First-principles data

cubic Cs₂PbZnCl₆ (Fm3̄m)
functional: r2SCAN+rVV10
calculated VBM–CBM gap: 2.96 eV

monoclinic La₄SiTe₃ (P2/c)
functional: DFT-HSE06
calculated VBM–CBM gap: 0.00 eV

RbKLiAlF6 (R-3m)
functional: DFT-HSE06
calculated VBM–CBM gap: 9.85 eV

SrMgAu (P4/nmm)
functional: DFT-r2SCAN
calculated VBM–CBM gap: 0.00 eV

orthorhombic HgCl₂ (Pnma)
functional: DFT-HSE06
calculated VBM–CBM gap: 4.13 eV
experiment: band gap 4.4 eV

cubic Pt₂Sc₂O₇ (Fd3̄m)
functional: DFT-HSE06
calculated VBM–CBM gap: 3.56 eV

KTlTeO3 (P-3)
functional: DFT-HSE06
calculated VBM–CBM gap: 3.44 eV

orthorhombic Fe₂Pd₅Zn (Pbam)
functional: DFT-r2SCAN
calculated VBM–CBM gap: 0.00 eV